## Th$_{5}$GeAs$_{4}$ [#71]
Ziman's formula (on r2SCAN's electron-phonon coupling, with PBEsol's spin-orbit correction) results
r2SCAN phonon-limited temperature coefficient of resistivity α at 300 K with any correction for spin-orbit coupling: 0.351 % per K

## Ti2TaC2 [C2/c]
Ziman's formula (on r2SCAN's electron-phonon coupling, with PBEsol's spin-orbit correction) results
r2SCAN phonon-limited temperature coefficient of resistivity α at 300 K with any correction for spin-orbit coupling: 0.463 % per K

## Pt3Ag4 [C2/m]
Ziman's formula (on r2SCAN's electron-phonon coupling, with PBEsol's spin-orbit correction) results
r2SCAN phonon-limited temperature coefficient of resistivity α at 300 K with any correction for spin-orbit coupling: 0.347 % per K

## ScTe$_{4}$ [#124]
Ziman's formula (on r2SCAN's electron-phonon coupling, with PBEsol's spin-orbit correction) results
r2SCAN phonon-limited temperature coefficient of resistivity α at 300 K with any correction for spin-orbit coupling: 0.346 % per K